Calculated properties

At the rVV10 level, SnTiO in P3m1 (in the HfSnO lattice) (remark: without LO-TO splitting) shows a highest zone-center phonon frequency of 344 cm⁻¹. At the r2SCAN+D3(BJ) level, ScBiSbInO$_{6}$ in R3 (under 2 GPa pressure) (remark: without LO-TO splitting) shows a highest zone-center phonon frequency of 692 cm⁻¹. According to PET-MAD-S 1.6 (machine-learned potential), Ag2ZnSiO4 in Pc (+3% biaxial strain in the (001) plane, other dimensions held) (remark: without LO-TO splitting) has a highest zone-center phonon frequency of 873 cm⁻¹. At the SevenNet-0 (machine-learned potential) level, ScNaTe2 in R3m (remark: without LO-TO splitting) shows a highest zone-center phonon frequency of 202 cm⁻¹. At the PBEsol level, Pb$_{2}$Cr in I4/mmm (remark: not the ground state; without LO-TO splitting) shows a highest zone-center phonon frequency of 140 cm⁻¹. At the PET-OMat-S (machine-learned potential) level, Cu$_{2}$MoTi$_{3}$ in P4/mmm (remark: without LO-TO splitting) shows a highest zone-center phonon frequency of 271 cm⁻¹. According to PBEsol, Pb$_{7}$MgSSe$_{7}$ in P3m1 (remark: doubtful: the cells may differ in a second way, such as a distortion that only some of them made, so their differences needn't come from the stated change; without LO-TO splitting) has a highest zone-center phonon frequency of 237 cm⁻¹. At the LDA level, TiCsO$_{6}$Br in P312 (remark: without LO-TO splitting) shows a highest zone-center phonon frequency of 677 cm⁻¹. At the PBEsol level, Ga$_{4}$As$_{2}$BiP in I$\bar{4}$ (remark: without LO-TO splitting) shows a highest zone-center phonon frequency of 325 cm⁻¹. According to PBEsol, PtSr$_{2}$H$_{4}$ in I4/mmm (remark: without LO-TO splitting) has a highest zone-center phonon frequency of 1990 cm⁻¹. According to r2SCAN+D3(BJ), Ti$_{2}$ZrS$_{5}$Se in P3m1 (remark: without LO-TO splitting) has a highest zone-center phonon frequency of 379 cm⁻¹. According to HISS+SOC, ZnAg$_{2}$Cl$_{4}$ in I$\bar{4}$2m (remark: without LO-TO splitting) has a highest zone-center phonon frequency of 286 cm⁻¹. At the PET-MAD-S 1.6 (machine-learned potential) level, Ba$_{4}$N$_{2}$FI in R$\bar{3}$m (remark: without LO-TO splitting) shows a highest zone-center phonon frequency of 388 cm⁻¹. According to WC, InCsSe$_{2}$ in I$\bar{4}$m2 (in the CsInTe$_{2}$ lattice) (remark: without LO-TO splitting) has a highest zone-center phonon frequency of 189 cm⁻¹. According to PET-OMAD-S (machine-learned potential), PdPt in Pmmn (remark: without LO-TO splitting) has a highest zone-center phonon frequency of 217 cm⁻¹. According to r2SCAN+rVV10, Sn$_{2}$BaI$_{6}$ in R$\bar{3}$m (remark: without LO-TO splitting) has a highest zone-center phonon frequency of 143 cm⁻¹.